First-principles data

[r²SCAN+rVV10] trigonal La2PbCl2 (lanthanum lead chloride) in No. 164, neutral Cl on the Pb site, 30-atom cell, from the pure elements: formation energy = -1.03 eV
[r²SCAN+D3(BJ)] monoclinic Cl4F2OsRb2 in No. 12, neutral F vacancy, 36-atom cell, from the pure elements: formation energy = 4.83 eV
[r2SCAN] monoclinic NaLiZnSe2 (sodium lithium zinc selenide) in No. 12, (110) facet, 7.6 Å film: ionization potential = 5.49 eV
[optB88-vdW] NiSi, (001) film, about 11 Å thick, with Hf for the outermost Ni: density of states within about 0.2 eV of the Fermi level = 0.362 states/eV per atom
[r2SCAN] tetragonal V4Mo5 intermetallic in No. 139: density of states within about 0.2 eV of the Fermi level = 0.653 states/eV per atom
[r2SCAN] rhombohedral Mg4Au3As (magnesium gold arsenide) in No. 166, Zn atom occupying an Au lattice site (14-fold site), 1 in 12: lattice constant a = 4.610 Å, lattice constant c = 23.76 Å, mean distance from the doped site to its 14 nearest neighbours = 3.078 Å, change in volume per atom = 0.811 %
[r2SCAN] orthorhombic W2PtPd3 intermetallic in No. 25, (110) facet, 9.0 Å film: mean distance to the nearest neighbour = 2.637 Å, distance between the film's outermost nuclei = 6.923 Å, shortest distance between two atoms = 2.503 Å
[PBEsol+D3] orthorhombic CsK5S6 (cesium potassium sulfide) in No. 38 (remark: doubtful: it includes the strain energy of another functional's geometry): energy of mixing from KS and CsS in the P-62m structure = 6.545 meV/atom
[PBEsol] tetragonal Ba5CaMg4 intermetallic in No. 123: bulk modulus = 16 GPa
[SOGGA] tetragonal Nb2WMo intermetallic in No. 123: density of states within about 0.4 eV of the Fermi level = 0.689 states/eV per atom
[HSE06+D3(BJ)] AuGaTe2 in P1: computed widest gap near the Fermi level = 0.460 eV, computed gap between filled and empty levels = 0.460 eV
[BEEF-vdW] MgSc2In in C2/m: density of states within about 0.4 eV of the Fermi level = 0.915 states/eV per atom
[PBEsol] orthorhombic CuSn2 intermetallic in No. 62, (100) facet, 8.0 Å film: density of states within about 0.2 eV of the Fermi level = 0.450 states/eV per atom
[r2SCAN] Sc4ZrNi2Bi in Fmmm, Mg substituting for Bi, 1 in 4: density of states within about 0.4 eV of the Fermi level = 0.999 states/eV per atom
[PBEsol] Fe4Ge (iron germanide), (110)-oriented film, about 9 Å thick: lattice constant a = 2.958 Å, lattice constant b = 8.748 Å, mean distance to the nearest neighbour = 2.401 Å, height between the outermost atoms = 7.777 Å
[PBEsol] orthorhombic GeO8SiSr4 in No. 65: formation energy = -2.76 eV/atom